DFT results

With optB88-vdW//rev-vdW-DF2, we obtain for the reaction Ru(cod)(CO)3* + O* → Ru(CO)3* + cyclo[CH(O)CH2CH2CHCHCH2CH2CH]* on Ru(0001) precovered with 7.5 O per nm² (1.59 nm² cell, cod: 1,5-cyclooctadiene) (remark: the same calculation in rev-vdW-DF2 missed its lab check on clean surfaces' barriers; the barrier may be far too high, as the path may not begin at the reactant's lowest pose; the path's real top is probably higher; only an estimate, as no saddle converged; the clean surface's cell may differ in width; the clean surface's value is doubtful) a ΔEa,app (covered − clean), with gas-phase reference states of 1.60 eV.